| Formula | Space group | Case | Theory | Result |
|---|---|---|---|---|
| Y4PdCu2Zn | R-3m, No. 166 | (11-20) face, 7.3 Å thick | r²SCAN | electronic DOS in a window of about ±0.2 eV centered on the Fermi energy 0.835 states/eV per atom |
| MgCdHgS3 | Imm2, No. 44 | (010) face, 6.2 Å thick | HSE06 | calculated band gap E_g 2.49 eV |